Computed values

| crystal | case | theory | remark | core-level Pd 3d5/2 binding energy (from the Fermi level, calibrated to one measured line) [eV] | core-level Pd 3d5/2 binding-energy shift (relative to the substrate's own line) [eV] |
|---|---|---|---|---|---|
| bare Pd(111) | surface Pd atom (bonded to 9 Pd, and to Cl of the adsorbate; level with the adsorbate-free surface's top heavy atom; one of 6 alike) beside reacted Cl2 (split into 2 × Cl (on Pd)), coverage 0.95 per nm² | RPBE ΔSCF on r2SCAN+rVV10 geometries | other products may be lower | 335.00 | -0.08 |